Computed values

BiSb3Te6 (Pm, #6)
functional: PET-OMat-S+D3(BJ) (machine-learned potential)
remark: doubtful
energy of mixing from Bi2Te3 and Sb2Te3 in the R-3m structure: 1.169 meV/atom